Simulation summary

r2SCAN-D4//PBE0-D3(BJ) gives the gas-phase reaction Lu(OEt)3 → Lu(OH)(OEt)2 + C2H4 (remark: not checked against measurements) an activation enthalpy at 298 K (one step) of 264.7 kJ/mol.

CCSD(T)//ωB97X-D3(BJ) predicts that the gas-phase oxidative-addition pathway from RhCl(CO)2 + HI to RhHClI(CO)2 (remark: the same calculation in ωB97M-V missed its lab check on transition metals' reaction enthalpies) has a reaction enthalpy at 298 K of -79.5 kJ/mol.

RPBE gives an individual H atom on the (0001) surface of Ru (remark: the same calculation in r2SCAN+rVV10 missed its lab check on barriers) a hopping diffusion barrier in the easiest direction of 0.135 eV.

PBE0-D3(BJ)//ωB97X-D3(BJ) predicts that gaseous Rh(Me-amd)⁺ (doublet, cation of: (N,N'-dimethylacetamidinato)rhodium) has an electronic energy of the quartet relative to the doublet of 0.40 eV.

LAK + Landauer transport gives Ag at the Σ5 (001) twist grain boundary in fcc Cu (substituting for Cu, 3.13 solute atoms per nm²) (remark: the same calculation in r2SCAN missed its lab check on pure metals' clean boundaries; may not be converged) a specific resistance added to the clean boundary's of 0.006 fΩ m², a specific resistance of 0.163 fΩ m², a mean electron reflection probability of 15.2 % and a Landauer conductance per area of 0.9361 ×10¹⁵ S/m².

r2SCAN+rVV10 predicts that a polar o-phase (Pca21) HfO2 (001) film with 3 layers of metal ions and vacuum on both sides (polar along c, added OH⁻/H⁺ ion pairs at 1 per 26 Å² cell, anion on the positive face and cation on the negative) (remark: not checked against measurements; sensitive to the arrangement of H; the k-mesh can miss a band edge) has an electron affinity (from the bulk band edge, polarization's positive face) of 1.99 eV and an electron affinity (from the bulk band edge, polarization's negative face) of 2.23 eV.

PBEsol on HSE06 geometries gives C on O's site next to interstitial Cu in alpha-quartz SiO2 (P3221) (charge +1, spin 1, about C1 symmetry, nucleus: O with 2 Si at 1.64 to 1.68 Å and 1 Cu at 2.05 Å, 2.6 Å from the atom with the most spin) (remark: the ground state is unsure; the sign means little, as η is near 1) a quadrupole coupling eQVzz/h of ¹⁷O of 4.36 MHz.

scalar-relativistic r2SCAN gives the H + La system (two neutral atoms in free space) (lowest electronic state found, interaction energy divided by the bare nuclear Coulomb repulsion) (remark: not checked against measurements; r2SCAN's free La atom has a configuration that isn't the lowest in CCSD(T)) a screening function (1 Å apart) of 0.0157, a screening function (1.1 Å apart) of 0.0104, a screening function (1.2 Å apart) of 0.00633, a screening function (1.3 Å apart) of 0.00322, a screening function (1.4 Å apart) of 0.000618 and a screening function (1.5 Å apart) of -0.00148.

LAK on r2SCAN geometries gives an O atom (bonded to 1 In and 3 Zn; 3.99 Å from the defect) at an O vacancy holding two H (charge +2; as one H on metal and a hydroxyl; the missing O was bonded to 1 In and 2 Zn; nearest metals Zn at 1.9 Å, In at 2.2 Å, Zn at 2.4 Å, In at 3.1 Å and Zn at 3.6 Å) in amorphous oxide with a metal composition of In:Ga:Zn = 2:1:3 (remark: such values missed their lab check; a learned potential made the glass; the sign means little, as η is near 1) a quadrupole coupling C_Q of ¹⁷O of -1.54 MHz.

r2SCAN+rVV10 gives 4-atom In cluster on clean W2N(001) in the tetragonal β-Mo2N structure type (lowest total energy among the structures sampled, no cluster-surface reaction) (remark: this method missed its lab check; the program warned about an electronic state; the slab's magnetism may be an artefact; the surface is metastable, as it has a lower form) a binding energy per atom against isolated adatoms (positive if bound) of 0.02 eV, an energy to detach one atom as an isolated adatom of 0.04 eV, a binding energy per atom against free atoms (positive if bound) of 3.53 eV and an energy to split into adsorbed clusters of 2 and 2 atoms of 0.52 eV.

r²SCAN gives a W_{i} center in molybdenum hemicarbide (Pbcn, no. 60) (remark: not checked against measurements; it pushes an atom of Mo off its site) a solution energy (against bulk W) of 6.04 eV.

r²SCAN gives a Zn atom (bonded to 5 O; 2.88 Å from the defect) at interstitial H (charge +1; as a hydroxyl; nearest metals Ga at 2.4 Å, Zn at 2.7 Å, Zn at 2.9 Å, Zn at 2.9 Å and Ga at 3.1 Å) in amorphous InGaZnO4 with a low mass density of 5.24 g cm⁻³ (remark: such values missed their lab check; a learned potential made the glass) a quadrupole coupling C_Q of ⁶⁷Zn of 26.7 MHz and a field-gradient asymmetry η of 0.56.

scalar-relativistic r2SCAN gives the Si + Br system (two neutral atoms in free space) (lowest state found, a positive value means Br is the positive end of the dipole) a dipole moment (1.1 Å apart) of 3.48 D, a dipole moment (1.2 Å apart) of 3.34 D, a dipole moment (1.3 Å apart) of 3.19 D, a dipole moment (1.4 Å apart) of 3.01 D, a dipole moment (1.5 Å apart) of 2.77 D and a dipole moment (1.6 Å apart) of 2.47 D.

r²SCAN gives Mg-doped wurtzite ZnO with Mg on 50% of cation sites ((0001) film, equibiaxial strain +2%, one SQS realization (Zn24Mg24O48), lowest unconstrained path found for polarization switching in 48 f.u.) (remark: not checked against measurements) a switching barrier of 47.6 meV per formula unit.

optB88-vdW//rev-vdW-DF2 gives *AlH → *Al + *H on the mixed Al/Ir-terminated IrAl(110) surface (remark: this method puts whole depositions too far uphill) a reaction energy (each species adsorbed separately) of -0.04 eV.

PBE0-D3(BJ)//ωB97X-D3(BJ) predicts that the gas-phase electron-impact dissociative ionization IrF(CO)3 + e⁻ → F⁺ + Ir(CO)3 + 2e⁻ (remark: not checked against measurements) has a thermochemical threshold energy at 0 K of 21.96 eV.

HSE06 predicts that N_O in amorphous In-Ga-Zn-O (In:Ga:Zn = 4:2:3) (where the removed O had bonds to Ga (1.88 Å), Zn (2.05 and 2.06 Å) and In (2.41 Å)) (remark: a learned potential made the glass; not checked against measurements, and a related check on crystals missed; the RPA puts such levels lower in energy; one site in one model) has a transition level below conduction band (+1/-1) of 1.11 eV.

HSE06 predicts that hexagonal ZrRuAs (r2SCAN lattice parameters and atomic positions) has a product ρλ of resistivity and mean free path (constant mean free path, along a) of 29.7 ×10⁻¹⁶ Ω m², a product ρλ of resistivity and mean free path (constant mean free path, along c) of 11.1 ×10⁻¹⁶ Ω m² and a product ρλ of resistivity and mean free path (constant mean free path, from the conductivity's mean over directions) of 19.0 ×10⁻¹⁶ Ω m².

transition-state theory on rev-vdW-DF2//r2SCAN+rVV10 (no better than guessing on published processes) predicts that the initial uptake of bis(ethylcyclopentadienyl)ruthenium after the inhibitor bis(dimethylamino)dimethylsilane (100 Pa; a layer with a one-molecule gap in each cell wherever it stays, which leaves SiOCH with none) on bare Mo(110) surface versus a methylated amorphous SiO2 surface used to model SiOCH, with 2.8 Si-CH3 and 1.4 OH per nm² (precursor partial pressure 10 Pa) (remark: this method missed its lab check on sticking probabilities; first steps on ideal surfaces, not a film's selectivity; one patch of a glass that a learned potential made; the slab may have a lower form; this approach missed its lab check on selectivity; uptake on Mo(110) may be too high; uptake on SiOCH may be too high) has a log10 of the uptake rate on Mo(110) over that on SiOCH (250 °C) of 17.8 and a log10 of the uptake rate on Mo(110) over that on SiOCH (350 °C) of 15.0.

r2SCAN+rVV10//rev-vdW-DF2 gives the splitting of surface-bound CH2N into surface-bound HCN and one hydrogen adatom on the molybdenum/silicon-terminated (110) face of tetragonal MoSi2 (remark: the same calculation in rev-vdW-DF2 missed its lab check) an activation barrier from the adsorbed reactant of 1.05 eV.

B2GP-PLYP-D3(BJ)//ωB97X-D3(BJ) predicts that the YCl + O⁻ channel of DEA to gaseous YOCl (remark: not checked against measurements) has a thermochemical threshold energy at 0 K of 5.21 eV.

r2SCAN+rVV10 predicts that Sc-doped wurtzite AlN with Sc on 20.8% of cation sites (single-domain, fully relaxed Al38Sc10N48 supercell, one special quasi-random structure) has a piezoelectric constant e33 of 2.06 C/m², a piezoelectric constant e31 of -0.70 C/m², a piezoelectric constant e15 of -0.29 C/m² and a piezoelectric constant e31,f of a clamped film of -1.66 C/m².

HSE06 predicts that a Sn_{In} center in hexagonal indium mononitride (q = +1) has an on-site force constant of Sn (softest direction) of 20.6 eV/Å², an on-site force constant of Sn (intermediate direction) of 21.5 eV/Å² and an on-site force constant of Sn (stiffest direction) of 21.5 eV/Å².

r2SCAN-D4//ωB97X-D3(BJ) gives the Co(CO)3···H2O precursor complex on the gas-phase oxidative-addition pathway to CoH(OH)(CO)3 (doublet state) (remark: not checked against measurements) an enthalpy at 298 K relative to the separated reactants of -48.6 kJ/mol.